According to r2SCAN, Y5Au2Sn [I4/mcm] has a hyperbolic window width of 0.00 eV and a mean ε2 over 800–2500 nm (interband only, no Drude term) of 33.
At the r2SCAN+rVV10 level, ordered Cs1.5Na0.5Sb [C2/c, #15] shows a Sb–Sb nearest-neighbor distance of 2.95 Å, a NN Na–Sb separation of 3.20 Å, a Cs–Cs nearest-neighbor distance of 3.61 Å and a NN Cs–Sb separation of 3.78 Å.
According to r2SCAN, W2Ag2O7 [P-1, #2] has a hull distance of 0.0 meV per atom, an atomization energy per atom of 5.52 eV atom⁻¹, a density of 7.68 g cm⁻³ and a heat of formation with spin-orbit effects included of -1.734 eV atom⁻¹.
According to r2SCAN+rVV10, Hg2MgSe3 [Imm2, #44] has an effective mass of electrons along the crystallographic a axis of 0.065 mₑ, an electron effective mass along b of 0.079 mₑ and an electron m* (∥ c) of 0.085 mₑ.
According to r2SCAN, Sc2Ba3O5F2 [I4/mmm, #139] has a density-of-states mass of conduction electrons of 0.74 mₑ, an electron effective density of states (Nc) at 300 K of 1.6e+19 per cm³, an energy difference between the first and second conduction bands of 0.02 eV, a hole effective mass of 2.0 mₑ, a valence-band density-of-states effective mass of 4.1 mₑ and an effective valence band density of states (300 K) of 2.1e+20 per cm³.
At the r2SCAN level, Rh8MgLa3 [R3m, #160] shows an unscreened Drude plasma frequency ħω_p of 3.47 eV, a minimum unscreened plasma energy over polarizations of 3.17 eV, a lowest bulk plasmon energy of 10.18 eV, a −ε′/ε″ (633 nm) of 0.32, a solar absorptance of an opaque sample of 36 % and a daylight transmittance of a 10 nm film of 22 %.
According to r2SCAN, the 193Ir Mössbauer spectrum of V4Rh3Ir [Pmc21] has a δ(Ir) relative to metallic Ir of 1.55 mm/s.
At the HSE06 level, Ga3NaCs2F12 [R-3m, #166] shows a theoretical band gap of 8.0 eV.
At the r2SCAN level, MnCu4Te4 [I-42m, #121] shows a logarithmic volume derivative of the magnetic moment of 0.56 and a bulk modulus of 56.0 GPa.
According to HSE06, Mg2Ge3O8 [C2/m] has a theoretical smallest direct gap of 5.60 eV and a theoretical E_g^SOC of 5.32 eV.
At the r2SCAN+U level, NiAu2AlO6 [C2/c] shows an enthalpy of formation of -1.1 eV atom⁻¹.
According to r2SCAN, Mg4Sb2N [I4/mmm, #139] has an unscreened Drude plasma frequency ħω_p of 3.08 eV, a minimum unscreened plasma energy over polarizations of 2.69 eV, a lowest bulk plasmon energy of 14.86 eV, a solar absorptance of an opaque sample of 60 %, a daylight transmittance of a 10 nm film of 68 % and a hyperbolic window width of 0.00 eV.
At the r2SCAN+rVV10 level, TaCuK2S4 [Fddd, #70] shows an EFG V_zz (K) of 0.69 ×10²¹ V/m², a K-site field-gradient asymmetry parameter of 0.41, a magnitude of e²qQ/h at the K site of 1.01 MHz, a frequency of the uppermost K NQR line of 0.517 MHz, an EFG V_zz (Cu) of -1.54 ×10²¹ V/m² and a Cu-site field-gradient asymmetry parameter of 0.50.
According to r2SCAN, PtRhMn2 [I4/mmm, #139] has a product of resistivity and electron mean free path along the least favourable axis of 14.3 ×10⁻¹⁶ Ω m².
According to r2SCAN+rVV10, Ba4GeSI2 [P2/m] has a NN Ba–Ge separation of 3.18 Å, a NN Ba–S separation of 3.22 Å and a NN Ba–I separation of 3.65 Å.
At the r2SCAN level, Y2Pt9Ge [P4/mmm] shows an orbital-resolved DOS at E_F for Y 4d (eV⁻¹ per Y atom) of 0.12, an orbital-resolved DOS at E_F for Pt 5d (eV⁻¹ per Pt atom) of 0.60, an orbital-resolved DOS at E_F for Ge 4s (eV⁻¹ per Ge atom) of 0.005 and an orbital-resolved DOS at E_F for Ge 4p (eV⁻¹ per Ge atom) of 0.072.